Simulation summary

formula	symmetry	system	functional	result	experiment
cubic CoGaSn	F4̄3m	interstitial S (Sᵢ)	DFT-r2SCAN	binding energy of a single interstitial S atom -1.44 eV; effective volume of one added sulfur atom 20.0 Å^3; total magnetic moment of the cell with one extra S atom relative to the pristine cell 0.00 μ_B	-
triclinic Sr₁₆CoSc₇W₈O₄₈	P1	-	r²SCAN+U	B0 159 GPa	-
monoclinic Cu₂CdGeTe₂Se₂	C2	-	r²SCAN+rVV10	flatness of the minimum-surface-energy crystal shape 1.16; surface area fraction of the dominant form on the equilibrium crystal shape 19 %	-
Zr5O2N5	C2/m	-	DFT-r2SCAN	ΔEf -2.27 eV per atom	-
monoclinic NdAlGe₂O₇	P2₁/c	-	DFT-HSE06	V/N 12.2 Å³/atom	-
B2 cobalt monosilicide	-	-	DFT-r2SCAN	crystallographic density Dx 6.85 g/cm3; energy above the convex hull of competing phases 154 meV per atom; crystal binding energy relative to isolated atoms 5.02 eV per atom; total density of states (TDOS) at EF 0.29 per eV per atom	CoSi (FeSi type, P213): density = 6.592 g/cm³ (X-ray)
triclinic PtC₂O₄N₃H₈Cl₂	P1̄	-	r²SCAN+rVV10	magnetic moment 0.00 μB/atom	-
tetragonal LaRu₂Ge₂	I4/mmm	-	DFT-r2SCAN	calculated energy gap 0.00 eV	-
rhombohedral Nb₁₄Al₂₈C₃₅N	R3	spin-unpolarized	DFT-r2SCAN	V/N 11.1 Å³/atom	-
AlZr6N4	Cmcm	neutral N vacancy	DFT-r2SCAN	ΔM_tot per vacancy 0.00 μ_B	-
tetragonal ordered TiGa₁.₅Al₀.₅	I4̄m2	-	DFT-r2SCAN	crystallographic density Dx 5.96 g/cm3; energy above the convex hull of competing phases 2 meV per atom; crystal binding energy relative to isolated atoms 4.05 eV per atom; total density of states (TDOS) at EF 0.29 per eV per atom	-
tetragonal SrLaFeO₄	I4mm	-	DFT-HSE06	magnetic moment 0.00 μB/atom	-
hexagonal HfAuGa	P6̄m2	-	DFT-r2SCAN	magnetic moment 0.00 μB/atom	-
Y3PtAl3Ge2	P-62m	-	DFT-r2SCAN	magnetic moment 0.00 μB/atom	-
orthorhombic ScInSe₃	Cmc2₁	-	HSE06+D3	ΔEf -1.25 eV per atom	-
orthorhombic Ce₃Au₆Sn₅	Pmmn	-	r²SCAN+rVV10	crystallographic density Dx 11.37 g/cm3; energy above the convex hull of competing phases -24 meV per atom; crystal binding energy relative to isolated atoms 4.45 eV per atom; total density of states (TDOS) at EF 0.40 per eV per atom	-
Ba24Cr7O44(SeO4)	Cm	-	DFT-r2SCAN	V/N 20.3 Å³/atom	-
tetragonal CaLaAlO₄	I4mm	-	DFT-r2SCAN	donor level depth EC − ED (hydrogenic model) 32.4 meV; aB* of a hydrogen-like donor 10.3 Å; static relative permittivity εr screening a point charge 21.2	-
orthorhombic Y₂CuGe	Amm2	-	r²SCAN+rVV10	magnetic moment 0.00 μB/atom	-
rhombohedral Cu₂Cd₃P₁₀	R3m	-	HSE06 with spin-orbit coupling where it matters, at 300 K	hole density-of-states effective mass (HSE06) 1.45 m_e	-
orthorhombic AgInSnS₄	Imma	-	DFT-HSE06	calculated energy gap 1.49 eV	-
monoclinic RuRh₁₆Pt₇	Cm	-	DFT-r2SCAN	crystallographic density Dx 15.22 g/cm3; energy above the convex hull of competing phases 5 meV per atom; crystal binding energy relative to isolated atoms 5.57 eV per atom; total density of states (TDOS) at EF 1.42 per eV per atom	-
orthorhombic Pt₄Si	Cmmm	-	DFT-r2SCAN	calculated energy gap 0.00 eV	-
orthorhombic Ba₂SiO₄ (barium orthosilicate)	Pnma	-	DFT-HSE06	calculated minimum direct band gap 4.55 eV	-
tetragonal Ba₁₅Cu₃₂SnO₃₂	I4̄m2	-	DFT-HSE06	magnetic moment 0.00 μB/atom	-
monoclinic HfZrNiP	P2₁/m	-	DFT-r2SCAN	crystallographic density Dx 9.10 g/cm3; energy above the convex hull of competing phases -14 meV per atom; crystal binding energy relative to isolated atoms 6.10 eV per atom; total density of states (TDOS) at EF 0.46 per eV per atom	-
cubic Mg₃SbN	Pm3̄m	-	HSE06 with spin-orbit coupling where it matters, averaged at 300 K, over all directions	average effective mass of holes with the HSE06 hybrid functional 0.34 m_e	-
Bi24V2O41	P222	Se on V's site	r²SCAN, against HSE06's band edges	donor CTL below the CB minimum 1.37 eV; acceptor charge transition level referenced to the VBM 1.43 eV; depth ΔE of the deepest defect level from the closer of Ec and Ev 1.37 eV	-
trigonal SrBi₄Te₇	P3̄m1	-	HSE06+D3	V/N 32.9 Å³/atom	-
tetragonal Ta₂W	I4/mmm	(110) slab	DFT-r2SCAN	work function 4.82 eV	-
La5AgTe4	C2/m	-	DFT-r2SCAN	shear elastic modulus 24 GPa; Young modulus 63 GPa	-
La3GaC	Pm-3m	-	DFT-r2SCAN	magnetic moment 0.00 μB/atom	-